compound; system; method; remark; activation barrier relative to the adsorbed reactants [eV]
amorphous SiO2 surface bearing 4.1 OH per square nanometer; etch step (*O)3SiF + HCl(g) + NH3(g) → (*O)2SiClF + *OH + NH3(g) (HCl breaking the Si-O back bond, with NH3 as the proton's relay), cleavage of the 1.63 Å bond of the Si initially coordinated by F at 1.58 Å and O at 1.60, 1.61 and 1.63 Å, cell area 1.45 nm²; RPBE//r2SCAN+rVV10; "r2SCAN+rVV10 missed its lab check on barriers; a higher saddle may lie on the way; a proton is already shared or passed in the adsorbed state; one patch of a glass that a learned potential made; one site of one small amorphous model; the reference surface relaxed to a lower form; the saddle covers only a later part of the step; the surface is metastable, as it has a lower form"; 1.45